Simulation summary

TlGaSeTe (space group Fmmm) (under uniaxial strain of -1.6% in the [100] direction) was studied in optB86b-vdW (remark: doubtful: the k-points may have missed a band edge, or a crossing of bands), where its calculated band gap equals 0.29 eV.